{"formula": "Mg3Zn3SnO8", "sg": "#12", "xc": "DD-RSH-CAM", "theoretical bandgap [eV]": 5.45}
{"formula": "ScZr2AgCu2Al3", "sg": "#38", "xc": "HSE06", "cell volume per atom [A^3/atom]": 17.4}
{"formula": "Sr4Sn2TeSe5", "sg": "C2/m", "xc": "PBEsol", "cell volume per atom [A^3/atom]": 29.9}
{"formula": "Hf2AlO", "sg": "P63/mmc", "xc": "r2SCAN", "mass density [g/cm3]": 10.81, "mean distance to the closest neighbouring atom [angstrom]": 2.455, "cell length a [angstrom]": 3.070, "lattice constant c [angstrom]": 15.06, "mean bond length between the Hf site and its 3 nearest neighbours [angstrom]": 2.309}
{"formula": "K2SnSe3", "sg": "#2", "xc": "HSE06", "theoretical bandgap [eV]": 2.66}
{"formula": "BaTiP2S8", "sg": "#147", "case": "+4.5% biaxial strain in the (0001) plane, other dimensions held", "xc": "PBEsol", "remark": "without LO-TO splitting", "top zone-centre optical mode [cm-1]": 590}
{"formula": "AgNa2YCl6", "sg": "#146", "xc": "r2SCAN", "remark": "doubtful", "directional harmonic mean hole mass ⟨1/m_h*⟩⁻¹ [m0]": 4.124}
{"formula": "NiAuTe", "sg": "F-43m", "xc": "HSE06", "cell volume per atom [A^3/atom]": 18.8}
{"formula": "BaCaMo2N2", "sg": "#115", "xc": "r2SCAN+SOC", "density of electronic states g(E) within roughly 0.2 eV on either side of the Fermi level [states/eV per atom]": 0.352}
{"formula": "CoB2", "sg": "P63/mmc", "xc": "PET-MAD-S 1.6 (machine-learned potential)", "lowest zone-center optical phonon frequency (negative if imaginary) [cm-1]": 242.4}
{"formula": "BeZnS2", "sg": "Pmc21", "xc": "PBEsol", "remark": "without LO-TO splitting", "top zone-centre optical mode [cm-1]": 582}
{"formula": "orthorhombic Sb2Se3", "sg": "#62", "xc": "GW (G0W0 from HSE06)", "theoretical minimum direct band gap [eV]": 1.494, "measured": "smallest direct gap = 1.17 eV (orthorhombic, 298 K)"}
{"formula": "Eu2HfZrP4", "sg": "#10", "xc": "PBEsol+U", "remark": "not the ground state", "density of electronic states g(E) within roughly 0.2 eV on either side of the Fermi level [states/eV per atom]": 0.231, "spin polarisation of the electronic states near the Fermi level [%]": 33.99, "largest on-site spin moment [μB]": 6.634}
{"formula": "FeCu4S4", "sg": "#121", "case": "+3% uniaxial strain along [001], other dimensions held", "xc": "PBEsol", "density of electronic states g(E) within roughly 0.2 eV on either side of the Fermi level [states/eV per atom]": 0.350, "spin polarisation of the electronic states near the Fermi level [%]": 90.69, "largest on-site spin moment [μB]": 2.941, "E_strained − E_unstrained [meV atom⁻¹]": 5.538, "uniaxial tensile stress (negative in compression) [GPa]": 3.566}
{"formula": "half-Heusler MgPtSb", "case": "+0.5% biaxial strain in the (110) plane", "xc": "PBEsol", "density of electronic states g(E) within roughly 0.2 eV on either side of the Fermi level [states/eV per atom]": 0.415, "average Fermi velocity [10⁵ m/s]": 7.937, "E_strained − E_unstrained [meV atom⁻¹]": 0.484, "half-trace of the in-plane stress tensor (compression negative) [GPa]": 0.725}
{"formula": "CsRbSe", "sg": "F-43m", "xc": "MS1", "cell volume per atom [A^3/atom]": 48.3}